{"formula": "heavily silicon-doped In2O3 (Ia-3) with 6.25% indium-site substitution (1.9×10²¹ cm⁻³)", "case": "periodic supercell, dopant charge state q = 0, site next to 6 O, undoped r2SCAN cell parameters, site point group -3, SOC not included", "xc": "r2SCAN", "remark": "the same calculation in HSE06 missed its lab check; another form is close in energy, and other methods may prefer it", "Fermi level above the valence band edge [eV]": 3.197, "rise of the absorption edge [eV]": 1.575, "optical effective mass of the electrons [m_e]": 0.479, "unscreened plasma energy [eV]": 2.35}
{"formula": "gaseous HfHF", "case": "name: fluorohydridohafnium", "xc": "binary-encounter-Bethe (BEB) theory on Hartree-Fock orbitals with an ωB97M-V threshold", "remark": "not checked against measurements; Hartree-Fock's electronic state may differ from DFT's; spin-contaminated", "total electron-impact ionization cross section at 8 eV [Å²]": 0.191, "total electron-impact ionization cross section at 10 eV [Å²]": 0.902, "total electron-impact ionization cross section at 12 eV [Å²]": 1.52, "total electron-impact ionization cross section at 15 eV [Å²]": 2.55, "total electron-impact ionization cross section at 20 eV [Å²]": 3.87, "total electron-impact ionization cross section at 30 eV [Å²]": 5.46}
{"formula": "the gas-phase dissociation La(SiH3)Cl2⁻ → La(SiH3)Cl + Cl⁻", "xc": "ωB97M-V//ωB97X-D3(BJ)", "remark": "not checked against measurements", "dissociation energy at 0 K [eV]": 3.31}
{"formula": "the gas-phase reaction Si(NMe2)3(OEt) → Si(NMe2)2(OEt) + NMe2", "xc": "ωB97M-V//PBE0-D3(BJ)", "remark": "not checked against measurements", "bond dissociation enthalpy at 298 K [kJ/mol]": 428.7, "Gibbs energy of reaction at 298 K and 1 bar [kJ/mol]": 366, "Gibbs energy of reaction at 500 K and 1 bar [kJ/mol]": 323, "Gibbs energy of reaction at 700 K and 1 bar [kJ/mol]": 282}
{"formula": "zinc-blende Ge0.5Si0.5", "sg": "F-43m", "case": "F interstitial (F_i), ordered host, 1×10²⁰ defects per cm³ in charge state -1, at 300 K, within the RTA, excluding free-carrier scattering", "xc": "PBEsol (partly with r2SCAN force constants) + T-matrix and Boltzmann transport", "remark": "the same calculation in r2SCAN missed its lab check on dopants that give free carriers; the real, disordered material conducts heat much less well", "phonon frequency (below which 50% of the heat is carried) [THz]": 1.6, "phonon mean free path (below which 50% of the heat is carried) [nm]": 930}
{"formula": "fifth transition state in the aqueous cleavage of the Si-N bond of Si(NH2)3-N(SiH3)2 (a cluster model of silicon nitride) by H2SO4", "case": "3 further explicit waters, etchant at 1 mol/L, its parts already together, associative path; at this point: 2 H transfers", "xc": "B3LYP-D4/C-PCM", "Si-N distance (bond to the leaving group) [Å]": 1.993, "magnitude of the imaginary frequency [cm-1]": 956}
{"formula": "N vacancy near the Si3N4/GaN interface, polar faces of GaN", "case": "3.7 Å inside the a-Si3N4 layer, measured from interface 1 with the Ga-face (0001) of GaN, site bonded to 3 Si atoms, with the Fermi level at the GaN VBM and the N2 molecule as the chemical-potential reference", "xc": "HSE06", "remark": "one site in one model; the defect moves or rebonds away from this site; includes a wider rearrangement of the stack; not checked against measurements", "formation energy (charge -1) [eV]": 3.08}
{"formula": "Ti at the Cu Σ3 (112)[1-10] symmetric tilt GB (fcc)", "case": "one impurity atom per 0.63 nm²", "xc": "PBEsol", "remark": "only its sign in r2SCAN was checked against measurements", "Rice-Wang change in the work of separation per solute atom (negative if embrittling) (solute at its most stable site on either fracture surface) [eV]": 0.07}
{"formula": "ionizing electron–Mg(SiH3)2 collision producing Mg(SiH3) + SiH3⁺ + 2e in the gas phase", "xc": "PBE0-D3(BJ)//ωB97X-D3(BJ)", "remark": "not checked against measurements", "thermochemical threshold energy at 0 K [eV]": 10.63}
{"formula": "beta-gallia", "sg": "C2/m", "case": "O vacancy defect next to a C dopant on an O site (Vac_O–C_O), charge +2, at a 3-fold site of O and a 4-fold site of O, C1 symmetry, atom: the defect's C, with 1 O and 3 Ga as neighbours", "xc": "r2SCAN", "remark": "the structure may be metastable in r2SCAN", "single-atom (Einstein) wavenumber (stiffest axis, with all other atoms held) [cm-1]": 790, "single-atom (Einstein) wavenumber (middle axis, with all other atoms held) [cm-1]": 674, "single-atom (Einstein) wavenumber (softest axis, with all other atoms held) [cm-1]": 584}
{"formula": "gas-phase ion-pair formation e⁻ + InMe(NMe3) → InMe⁻ + NMe3⁺ + e⁻", "xc": "ωB97M-V//ωB97X-D3(BJ)", "remark": "not checked against measurements", "thermochemical threshold energy at 0 K [eV]": 8.09}
{"formula": "wz-Al0.83Sc0.17N with a cation-site La concentration of 8.33%", "case": "no applied stress, one SQS realization with cell contents Al36Sc8La4N48", "xc": "LDA", "longitudinal sound speed along c at open circuit [km/s]": 8.57}